Task: estimate the PET-OMat-S (machine-learned potential) result for triclinic GaAlIn2B2P6 (P1).
Answer: volume 19 Å³ per atom

Q: What does DFT-HSE06 give for Hf2Ta2CN2 (Imm2)?
A: The volume is 13 Å³ per atom.

Q: What does DFT-PBEsol give for tetragonal Pb5C4Ge (I-4m2) (+0.5% biaxial strain parallel to (001))?
A: The volume is 21 Å³ per atom.

Q: What does DFT-PBEsol give for tetragonal SnZnNa2Te4 (I-4)?
A: The volume is 35 Å³ per atom.